Computed values

Q: What does DFT-PBE give for titanium replacing hafnium in cubic HfRh₃ (No. 221) (1 out of 8)?
A: The substitution energy is 0.56 eV.

Q: What does MACE-MPA-0 (machine-learned potential) give for Sb substituting for Sn (site 8 of 10) in Sn5Ge (P1) (1 in 20)?
A: The substitution energy is 0.17 eV.

Q: What does PBE+rVV10L give for arsenic replacing germanium (site 3 of 3) in trigonal Sn₂Ge₃Si₃ (No. 156) (1 out of 12) (remark: doubtful: it includes the strain energy of another functional's geometry)?
A: The substitution energy is -0.09 eV.

Task: estimate the LAK result for tin replacing antimony (site 1 of 2) in rhombohedral GeSb₂S₄ (No. 160) (1 out of 8) (remark: doubtful: it includes the strain energy of another functional's geometry).
Answer: substitution energy -0.38 eV

Task: estimate the PBE+D3(BJ) result for P substituting for As (site 1 of 2) in Ga2Al2As3Sb (C2) (1 in 12) (remark: doubtful: it includes the strain energy of another functional's geometry).
Answer: substitution energy -0.22 eV

Q: What does DFT-PBE give for Si substituting for Al (next to 6 Al and 6 Ta) in Ta2HfAlC2 (P-6m2) (1 in 6)?
A: The substitution energy is 0.26 eV.

Q: What does PBE+D3(BJ) give for indium replacing lithium in hexagonal NaLiHg (No. 187) (1 out of 12) (remark: doubtful: it includes the strain energy of another functional's geometry)?
A: The substitution energy is -0.16 eV.

Q: What does DFT-PBEsol give for Fe substituting for Ti in NiAs-type TiAs (P63/mmc) (under -0.8% of biaxial strain in the (0001) plane, 1 in 18)?
A: The substitution energy is 2.07 eV.

Task: estimate the PET-OMat-S+D3(BJ) (machine-learned potential) result for Mg substituting for Sb (site 2 of 3) in a sheet of BiSb3S3Te3 (1 in 6).
Answer: substitution energy -1.63 eV

Q: What does PET-OMAD-S (machine-learned potential) give for boron replacing silicon (site 10 of 11) in orthorhombic GeSi₁₅ (No. 38) (1 out of 30)?
A: The substitution energy is 0.29 eV.

Q: What does DFT-r2SCAN give for Se substituting for As in In2PAs (Pmn21) (1 in 8) (remark: doubtful)?
A: The substitution energy is 0.04 eV.

Task: estimate the PET-OMat-S (machine-learned potential) result for germanium replacing antimony in CuPt-ordered In₂AsSb (1 out of 7).
Answer: substitution energy 0.66 eV

Task: estimate the DFT-PBEsol result for selenium replacing tellurium in chalcopyrite CuGaTe₂ (1 out of 16).
Answer: substitution energy -0.31 eV

Task: estimate the MS2 result for Bi substituting for Se in Mg4SSeTe2 (Pm) (1 in 4) (remark: doubtful: it includes the strain energy of another functional's geometry).
Answer: substitution energy 3.56 eV

Q: What does DFT (LDA) give for Ge substituting for Al (site 2 of 2) in GaAl3As4 (P-3m1) (1 in 12) (remark: doubtful: it includes the strain energy of another functional's geometry)?
A: The substitution energy is 0.98 eV.

Q: What does MACE-MPA-0 (machine-learned potential) give for Mn substituting for Ti in TiW (Cmmm) (1 in 16)?
A: The substitution energy is -0.29 eV.